Calculated properties

Nb2BN (Cmcm) by r2SCAN -> r2SCAN resistivity of a square wire of width 8 nm at 300 K, including any spin-orbit correction 31.8 μΩ·cm, electron transport relaxation time τtr at 300 K (Drude model, r2SCAN, incl. any SOC correction) 8.8 fs, phonon contribution to the resistivity at 77 K from Ziman's formula with the r2SCAN functional and any spin-orbit coupling (SOC) correction 3.14 μΩ·cm, plasma frequency (r2SCAN, with any SOC correction) 4.78 eV, phonon-limited TCR at 300 K (r2SCAN, including any SOC correction) 0.397 % per K, r2SCAN electrical resistivity anisotropy ratio (max/min, including any SOC correction) 2.43
ScZrN2 (R-3m, #166), spin-orbit: if heavy by r2SCAN -> r2SCAN resistivity of a square wire of width 8 nm at 300 K, including any spin-orbit correction 26.1 μΩ·cm
LaRu2C2 (Fddd) by r2SCAN -> r2SCAN resistivity of a square wire of width 8 nm at 300 K, including any spin-orbit correction 62.8 μΩ·cm, electron transport relaxation time τtr at 300 K (Drude model, r2SCAN, incl. any SOC correction) 5.1 fs, phonon contribution to the resistivity at 77 K from Ziman's formula with the r2SCAN functional and any spin-orbit coupling (SOC) correction 11.85 μΩ·cm, plasma frequency (r2SCAN, with any SOC correction) 3.51 eV, phonon-limited TCR at 300 K (r2SCAN, including any SOC correction) 0.386 % per K, r2SCAN electrical resistivity anisotropy ratio (max/min, including any SOC correction) 2.81
Zr3Pd4Si4 (Immm, #71) by r2SCAN -> r2SCAN resistivity of a square wire of width 8 nm at 300 K, including any spin-orbit correction 80.4 μΩ·cm, electron transport relaxation time τtr at 300 K (Drude model, r2SCAN, incl. any SOC correction) 32.7 fs, phonon contribution to the resistivity at 77 K from Ziman's formula with the r2SCAN functional and any spin-orbit coupling (SOC) correction 6.60 μΩ·cm, plasma frequency (r2SCAN, with any SOC correction) 1.78 eV, relative temperature coefficient of the electron-phonon resistivity, d(ln ρ)/dT, at 300 K 0.374 % per K, r2SCAN electrical resistivity anisotropy ratio (max/min, including any SOC correction) 2.69
LaGe (Cmcm) by r2SCAN -> r2SCAN resistivity of a square wire of width 8 nm at 300 K, including any spin-orbit correction 68.0 μΩ·cm, electron transport relaxation time τtr at 300 K (Drude model, r2SCAN, incl. any SOC correction) 8.5 fs, Ziman resistivity ρe-ph at T = 77 K 12.30 μΩ·cm, plasma frequency (r2SCAN, with any SOC correction) 2.96 eV, phonon-limited TCR at 300 K (r2SCAN, including any SOC correction) 0.350 % per K, r2SCAN electrical resistivity anisotropy ratio (max/min, including any SOC correction) 1.63
Ti4CN3 (R-3m, #166) by r2SCAN -> r2SCAN resistivity of a square wire of width 8 nm at 300 K, including any spin-orbit correction 26.9 μΩ·cm, electron transport relaxation time τtr at 300 K (Drude model, r2SCAN, incl. any SOC correction) 6.7 fs, phonon contribution to the resistivity at 77 K from Ziman's formula with the r2SCAN functional and any spin-orbit coupling (SOC) correction 1.18 μΩ·cm, plasma frequency (r2SCAN, with any SOC correction) 6.33 eV, phonon-limited TCR at 300 K (r2SCAN, including any SOC correction) 0.454 % per K, r2SCAN electrical resistivity anisotropy ratio (max/min, including any SOC correction) 1.21
ZrNbB2 (Amm2, #38) by r2SCAN -> r2SCAN resistivity of a square wire of width 8 nm at 300 K, including any spin-orbit correction 13.5 μΩ·cm, electron transport relaxation time τtr at 300 K (Drude model, r2SCAN, incl. any SOC correction) 14.8 fs, phonon contribution to the resistivity at 77 K from Ziman's formula with the r2SCAN functional and any spin-orbit coupling (SOC) correction 1.10 μΩ·cm, plasma frequency (r2SCAN, with any SOC correction) 4.64 eV, phonon-limited TCR at 300 K (r2SCAN, including any SOC correction) 0.456 % per K, r2SCAN electrical resistivity anisotropy ratio (max/min, including any SOC correction) 4.04
BaPdGe2 (Pmmn, #59) by r2SCAN -> r2SCAN resistivity of a square wire of width 8 nm at 300 K, including any spin-orbit correction 32.6 μΩ·cm, electron transport relaxation time τtr at 300 K (Drude model, r2SCAN, incl. any SOC correction) 10.5 fs, phonon contribution to the resistivity at 77 K from Ziman's formula with the r2SCAN functional and any spin-orbit coupling (SOC) correction 5.73 μΩ·cm, plasma energy ħω_p (r2SCAN) 3.95 eV, phonon-limited TCR at 300 K (r2SCAN, including any SOC correction) 0.349 % per K, r2SCAN electrical resistivity anisotropy ratio (max/min, including any SOC correction) 14.28
La3AlBr3 (Pm-3m) by r2SCAN -> r2SCAN resistivity of a square wire of width 8 nm at 300 K, including any spin-orbit correction 87.5 μΩ·cm, electron transport relaxation time τtr at 300 K (Drude model, r2SCAN, incl. any SOC correction) 27.7 fs, Ziman resistivity ρe-ph at T = 77 K 5.42 μΩ·cm, plasma frequency (r2SCAN, with any SOC correction) 2.37 eV, phonon-limited TCR at 300 K (r2SCAN, including any SOC correction) 0.359 % per K, r2SCAN electrical resistivity anisotropy ratio (max/min, including any SOC correction) 1.00
Ti6N5 (C2/m, #12) by r2SCAN -> r2SCAN resistivity of a square wire of width 8 nm at 300 K, including any spin-orbit correction 52.4 μΩ·cm, electron transport relaxation time τtr at 300 K (Drude model, r2SCAN, incl. any SOC correction) 11.1 fs, phonon contribution to the resistivity at 77 K from Ziman's formula with the r2SCAN functional and any spin-orbit coupling (SOC) correction 1.90 μΩ·cm, plasma frequency (r2SCAN, with any SOC correction) 3.41 eV, phonon-limited TCR at 300 K (r2SCAN, including any SOC correction) 0.481 % per K, r2SCAN electrical resistivity anisotropy ratio (max/min, including any SOC correction) 1.19
rock salt scandium monosulphide, spin-orbit: if heavy by r2SCAN -> r2SCAN resistivity of a square wire of width 8 nm at 300 K, including any spin-orbit correction 38.2 μΩ·cm
MgZr4C3 (R-3m) by r2SCAN -> r2SCAN resistivity of a square wire of width 8 nm at 300 K, including any spin-orbit correction 52.7 μΩ·cm, electron transport relaxation time τtr at 300 K (Drude model, r2SCAN, incl. any SOC correction) 23.5 fs, phonon contribution to the resistivity at 77 K from Ziman's formula with the r2SCAN functional and any spin-orbit coupling (SOC) correction 2.38 μΩ·cm, plasma frequency (r2SCAN, with any SOC correction) 2.66 eV, phonon-limited TCR at 300 K (r2SCAN, including any SOC correction) 0.446 % per K, r2SCAN electrical resistivity anisotropy ratio (max/min, including any SOC correction) 1.74
Sc3ZnO (Pm-3m) by r2SCAN -> r2SCAN resistivity of a square wire of width 8 nm at 300 K, including any spin-orbit correction 38.9 μΩ·cm, electron transport relaxation time τtr at 300 K (Drude model, r2SCAN, incl. any SOC correction) 22.6 fs, Ziman resistivity ρe-ph at T = 77 K 2.24 μΩ·cm, plasma frequency (r2SCAN, with any SOC correction) 3.02 eV, phonon-limited TCR at 300 K (r2SCAN, including any SOC correction) 0.408 % per K, r2SCAN electrical resistivity anisotropy ratio (max/min, including any SOC correction) 1.00
Sc6GeSe5 (C2/m, #12) by r2SCAN -> r2SCAN resistivity of a square wire of width 8 nm at 300 K, including any spin-orbit correction 50.2 μΩ·cm, electron transport relaxation time τtr at 300 K (Drude model, r2SCAN, incl. any SOC correction) 9.7 fs, phonon contribution to the resistivity at 77 K from Ziman's formula with the r2SCAN functional and any spin-orbit coupling (SOC) correction 4.11 μΩ·cm, plasma frequency (r2SCAN, with any SOC correction) 4.13 eV, phonon-limited TCR at 300 K (r2SCAN, including any SOC correction) 0.368 % per K, r2SCAN electrical resistivity anisotropy ratio (max/min, including any SOC correction) 1.18
BaNb7O9 (P4/mmm, #123) by r2SCAN -> r2SCAN resistivity of a square wire of width 8 nm at 300 K, including any spin-orbit correction 47.3 μΩ·cm, electron transport relaxation time τtr at 300 K (Drude model, r2SCAN, incl. any SOC correction) 15.8 fs, phonon contribution to the resistivity at 77 K from Ziman's formula with the r2SCAN functional and any spin-orbit coupling (SOC) correction 3.21 μΩ·cm, plasma energy ħω_p (r2SCAN) 2.96 eV, phonon-limited TCR at 300 K (r2SCAN, including any SOC correction) 0.413 % per K, r2SCAN electrical resistivity anisotropy ratio (max/min, including any SOC correction) 4.08
YRh3P (I4mm, #107) by r2SCAN -> r2SCAN resistivity of a square wire of width 8 nm at 300 K, including any spin-orbit correction 43.1 μΩ·cm, electron transport relaxation time τtr at 300 K (Drude model, r2SCAN, incl. any SOC correction) 14.6 fs, phonon contribution to the resistivity at 77 K from Ziman's formula with the r2SCAN functional and any spin-orbit coupling (SOC) correction 4.35 μΩ·cm, plasma frequency (r2SCAN, with any SOC correction) 3.56 eV, phonon-limited TCR at 300 K (r2SCAN, including any SOC correction) 0.364 % per K, r2SCAN electrical resistivity anisotropy ratio (max/min, including any SOC correction) 1.02
SrPd2P2 (I4/mmm, #139) by r2SCAN -> r2SCAN resistivity of a square wire of width 8 nm at 300 K, including any spin-orbit correction 23.2 μΩ·cm, electron transport relaxation time τtr at 300 K (Drude model, r2SCAN, incl. any SOC correction) 8.4 fs, phonon contribution to the resistivity at 77 K from Ziman's formula with the r2SCAN functional and any spin-orbit coupling (SOC) correction 4.45 μΩ·cm, plasma frequency (r2SCAN, with any SOC correction) 4.96 eV, relative temperature coefficient of the electron-phonon resistivity, d(ln ρ)/dT, at 300 K 0.356 % per K, r2SCAN electrical resistivity anisotropy ratio (max/min, including any SOC correction) 2.62
YNiSi2 (Cmcm, #63) by r2SCAN -> r2SCAN resistivity of a square wire of width 8 nm at 300 K, including any spin-orbit correction 28.6 μΩ·cm, electron transport relaxation time τtr at 300 K (Drude model, r2SCAN, incl. any SOC correction) 11.8 fs, phonon contribution to the resistivity at 77 K from Ziman's formula with the r2SCAN functional and any spin-orbit coupling (SOC) correction 2.13 μΩ·cm, plasma frequency (r2SCAN, with any SOC correction) 4.79 eV, phonon-limited TCR at 300 K (r2SCAN, including any SOC correction) 0.388 % per K, r2SCAN electrical resistivity anisotropy ratio (max/min, including any SOC correction) 1.92
Sc3SiSe2 (C2/c, #15) by r2SCAN -> r2SCAN resistivity of a square wire of width 8 nm at 300 K, including any spin-orbit correction 45.7 μΩ·cm, electron transport relaxation time τtr at 300 K (Drude model, r2SCAN, incl. any SOC correction) 17.1 fs, phonon contribution to the resistivity at 77 K from Ziman's formula with the r2SCAN functional and any spin-orbit coupling (SOC) correction 2.25 μΩ·cm, plasma frequency (r2SCAN, with any SOC correction) 3.76 eV, phonon-limited TCR at 300 K (r2SCAN, including any SOC correction) 0.386 % per K, r2SCAN electrical resistivity anisotropy ratio (max/min, including any SOC correction) 1.25
BaSrCuSi (R3m, #160) by r2SCAN -> r2SCAN resistivity of a square wire of width 8 nm at 300 K, including any spin-orbit correction 54.0 μΩ·cm, τ_Drude(300 K) 14.4 fs, phonon contribution to the resistivity at 77 K from Ziman's formula with the r2SCAN functional and any spin-orbit coupling (SOC) correction 7.59 μΩ·cm, plasma energy ħω_p (r2SCAN) 2.79 eV, phonon-limited TCR at 300 K (r2SCAN, including any SOC correction) 0.359 % per K, r2SCAN electrical resistivity anisotropy ratio (max/min, including any SOC correction) 3.16
ZrB (R-3m) by r2SCAN -> r2SCAN resistivity of a square wire of width 8 nm at 300 K, including any spin-orbit correction 25.7 μΩ·cm, electron transport relaxation time τtr at 300 K (Drude model, r2SCAN, incl. any SOC correction) 20.1 fs, Ziman resistivity ρe-ph at T = 77 K 1.77 μΩ·cm, plasma frequency (r2SCAN, with any SOC correction) 3.75 eV, phonon-limited TCR at 300 K (r2SCAN, including any SOC correction) 0.408 % per K, r2SCAN electrical resistivity anisotropy ratio (max/min, including any SOC correction) 4.19
TbCoSi2 (Cmcm, #63) by r2SCAN -> r2SCAN resistivity of a square wire of width 8 nm at 300 K, including any spin-orbit correction 23.4 μΩ·cm, electron transport relaxation time τtr at 300 K (Drude model, r2SCAN, incl. any SOC correction) 9.0 fs, phonon contribution to the resistivity at 77 K from Ziman's formula with the r2SCAN functional and any spin-orbit coupling (SOC) correction 3.64 μΩ·cm, plasma frequency (r2SCAN, with any SOC correction) 4.68 eV, phonon-limited TCR at 300 K (r2SCAN, including any SOC correction) 0.375 % per K, r2SCAN electrical resistivity anisotropy ratio (max/min, including any SOC correction) 4.88
Sc6SiS5 (C2/m, #12) by r2SCAN -> r2SCAN resistivity of a square wire of width 8 nm at 300 K, including any spin-orbit correction 41.6 μΩ·cm, electron transport relaxation time τtr at 300 K (Drude model, r2SCAN, incl. any SOC correction) 9.5 fs, phonon contribution to the resistivity at 77 K from Ziman's formula with the r2SCAN functional and any spin-orbit coupling (SOC) correction 2.65 μΩ·cm, plasma frequency (r2SCAN, with any SOC correction) 4.63 eV, phonon-limited TCR at 300 K (r2SCAN, including any SOC correction) 0.385 % per K, r2SCAN electrical resistivity anisotropy ratio (max/min, including any SOC correction) 1.22
Ti2AlN (P63/mmc, #194) by r2SCAN -> r2SCAN resistivity of a square wire of width 8 nm at 300 K, including any spin-orbit correction 29.0 μΩ·cm, electron transport relaxation time τtr at 300 K (Drude model, r2SCAN, incl. any SOC correction) 17.6 fs, phonon contribution to the resistivity at 77 K from Ziman's formula with the r2SCAN functional and any spin-orbit coupling (SOC) correction 0.95 μΩ·cm, plasma frequency (r2SCAN, with any SOC correction) 3.94 eV, phonon-limited TCR at 300 K (r2SCAN, including any SOC correction) 0.456 % per K, r2SCAN electrical resistivity anisotropy ratio (max/min, including any SOC correction) 1.51
Ca2Rh3P (P4132, #213), spin-orbit: if heavy by r2SCAN -> r2SCAN resistivity of a square wire of width 8 nm at 300 K, including any spin-orbit correction 98.0 μΩ·cm
La2AlSi3 (Imm2) by r2SCAN -> r2SCAN resistivity of a square wire of width 8 nm at 300 K, including any spin-orbit correction 29.4 μΩ·cm, electron transport relaxation time τtr at 300 K (Drude model, r2SCAN, incl. any SOC correction) 14.2 fs, phonon contribution to the resistivity at 77 K from Ziman's formula with the r2SCAN functional and any spin-orbit coupling (SOC) correction 2.90 μΩ·cm, plasma frequency (r2SCAN, with any SOC correction) 3.92 eV, phonon-limited TCR at 300 K (r2SCAN, including any SOC correction) 0.384 % per K, r2SCAN electrical resistivity anisotropy ratio (max/min, including any SOC correction) 1.76
Zr2InC MAX phase by r2SCAN -> r2SCAN resistivity of a square wire of width 8 nm at 300 K, including any spin-orbit correction 22.0 μΩ·cm, electron transport relaxation time τtr at 300 K (Drude model, r2SCAN, incl. any SOC correction) 21.3 fs, phonon contribution to the resistivity at 77 K from Ziman's formula with the r2SCAN functional and any spin-orbit coupling (SOC) correction 2.12 μΩ·cm, plasma frequency (r2SCAN, with any SOC correction) 3.84 eV, phonon-limited TCR at 300 K (r2SCAN, including any SOC correction) 0.392 % per K, electrical resistivity anisotropy ratio (max/min) 5.57
CsCl-type MgAg by r2SCAN -> r2SCAN resistivity of a square wire of width 8 nm at 300 K, including any spin-orbit correction 12.9 μΩ·cm, τ_Drude(300 K) 17.53 fs, phonon contribution to the resistivity at 77 K from Ziman's formula with the r2SCAN functional and any spin-orbit coupling (SOC) correction 0.72 μΩ·cm, plasma energy ħω_p (r2SCAN) 8.62 eV, phonon-limited TCR at 300 K (r2SCAN, including any SOC correction) 0.353 % per K, r2SCAN electrical resistivity anisotropy ratio (max/min, including any SOC correction) 1.00
Sc2TiN2 (Immm, #71) by r2SCAN -> r2SCAN resistivity of a square wire of width 8 nm at 300 K, including any spin-orbit correction 30.4 μΩ·cm, electron transport relaxation time τtr at 300 K (Drude model, r2SCAN, incl. any SOC correction) 10.4 fs, Ziman resistivity ρe-ph at T = 77 K 1.72 μΩ·cm, plasma frequency (r2SCAN, with any SOC correction) 3.97 eV, phonon-limited TCR at 300 K (r2SCAN, including any SOC correction) 0.465 % per K, r2SCAN electrical resistivity anisotropy ratio (max/min, including any SOC correction) 3.75
Sc4SiSe3 (I4/mmm) by r2SCAN -> r2SCAN resistivity of a square wire of width 8 nm at 300 K, including any spin-orbit correction 31.0 μΩ·cm, electron transport relaxation time τtr at 300 K (Drude model, r2SCAN, incl. any SOC correction) 12.3 fs, phonon contribution to the resistivity at 77 K from Ziman's formula with the r2SCAN functional and any spin-orbit coupling (SOC) correction 2.84 μΩ·cm, plasma frequency (r2SCAN, with any SOC correction) 4.13 eV, relative temperature coefficient of the electron-phonon resistivity, d(ln ρ)/dT, at 300 K 0.378 % per K, r2SCAN electrical resistivity anisotropy ratio (max/min, including any SOC correction) 1.87
Y2Si (Cmcm, #63) by r2SCAN -> r2SCAN resistivity of a square wire of width 8 nm at 300 K, including any spin-orbit correction 87.5 μΩ·cm, τ_Drude(300 K) 26.1 fs, phonon contribution to the resistivity at 77 K from Ziman's formula with the r2SCAN functional and any spin-orbit coupling (SOC) correction 10.74 μΩ·cm, plasma energy ħω_p (r2SCAN) 1.75 eV, phonon-limited TCR at 300 K (r2SCAN, including any SOC correction) 0.358 % per K, r2SCAN electrical resistivity anisotropy ratio (max/min, including any SOC correction) 1.90
V2SiC (P63/mmc) by r2SCAN -> r2SCAN resistivity of a square wire of width 8 nm at 300 K, including any spin-orbit correction 41.7 μΩ·cm, electron transport relaxation time τtr at 300 K (Drude model, r2SCAN, incl. any SOC correction) 18.3 fs, phonon contribution to the resistivity at 77 K from Ziman's formula with the r2SCAN functional and any spin-orbit coupling (SOC) correction 1.51 μΩ·cm, plasma frequency (r2SCAN, with any SOC correction) 3.47 eV, relative temperature coefficient of the electron-phonon resistivity, d(ln ρ)/dT, at 300 K 0.466 % per K, r2SCAN electrical resistivity anisotropy ratio (max/min, including any SOC correction) 1.10